DFT results

Compound	Space group	System	Method	Result	measured
Al5InSb6 (10-10)	P31m, no. 157	d_slab = 6.5 Å	DFT (r2SCAN)	E_vac − E_CBM 4.54 eV	-
CsLi2AuS2	C2/m, no. 12	-	mBJ	m_h* (harmonic average over directions) 2.401 m_0	-
Ga3Al3N5P	P3m1, no. 156	neutral vacancy on the Ga sublattice (site 1 of 3), periodic cell with 36 atoms	DFT (r2SCAN)	average outward relaxation of the first-neighbor shell around the defect 0.333 angstrom; largest host-atom relaxation distance 0.383 angstrom	-
MgAl3B8	P6/mmm, no. 191	neutral vacancy on the Al sublattice (site 2 of 2), periodic cell with 48 atoms	DFT-PBE	average outward relaxation of the first-neighbor shell around the defect -0.014 angstrom; largest host-atom relaxation distance 0.113 angstrom	-
diamond-cubic germanium (001)	-	H-passivated thin film, t = 7.1 Å	r²SCAN+rVV10	E_vac − E_CBM 3.29 eV	-
TiPtSe2Te2	P3m1, no. 156	Bi substitutional on Te (site 2 of 4), 25% Bi doping	PBE+D3(BJ)	lattice parameter along the a axis 3.756 angstrom; lattice parameter c 22.44 angstrom; average distance from the impurity site to the 3 nearest atoms 2.755 angstrom; relative change in volume per atom 0.142 %	-
θ-aluminum oxide (001)	-	d_slab = 11.0 Å	DFT-PBE	E_vac − E_CBM 3.81 eV	Al2O3 (amorphous): electron affinity = 3 eV
In5PAs4 (100)	I-4m2, no. 119	d_slab = 6.5 Å	DFT-PBE	valence band maximum below the vacuum level 4.94 eV	-
TaMoCN	P-6m2	-	DFT (r2SCAN)	electronic DOS in a window of about ±0.2 eV centered on the Fermi energy 0.458 states/eV per atom; mean carrier speed at the Fermi energy 5.149 10⁵ m/s	-
NiPtAs4	P21/c	P substituting for As (next to 1 As, 2 Ni and 1 Pt), 1 in 16	DFT-PBEsol	substitution energy -0.10 eV	-
VNbSe4 (100)	Cmmm, no. 65	d_slab = 4.3 Å	DFT-PBEsol	surface energy γ 0.73 J m-2	-
Ta2Nb4AsP5	Cm	neutral Nb vacancy (site 2 of 4), 36-atom cell	DFT (r2SCAN)	average outward relaxation of the first-neighbor shell around the defect -0.010 angstrom; largest host-atom relaxation distance 0.072 angstrom	-